crystal, symmetry, system, experiment, method, remark, magnetic moment [μ_B/atom]
FeZnTe2, "P-4m2, No. 115", uniaxial strain ε = +2.4% along [110], -, rev-vdW-DF2, -, 0.00
NiWO4, P2/c, spins ferromagnetic, -, BLYP, -, 0.33
L12-ordered Fe3Pt, -, P = 12 GPa, "Fe3Pt (Cu3Au type, Pm-3m) at ambient pressure: saturation moment per atom 2.24 μB (0 K, ordered state)", GGA-PBEsol, doubtful, 2.02
Cu5CrF8, R-3m, -, -, PBE+U, -, 0.21
Fe2Co3PdNi2, "Pmm2, No. 25", -, -, WC, -, 1.51
Hf9Mn8Ni3, "I4/m, No. 87", -, -, GGA-PBE, -, 0.35
Li2Gd2Si3, "Cmcm, No. 63", -, -, PBE+U, -, 0.00
W3VS8, P-6m2, -1.5% biaxial strain in the (0001) plane, -, LDA, "doubtful: the run may have ended in a false, metastable or unconverged electronic or spin state", 0.01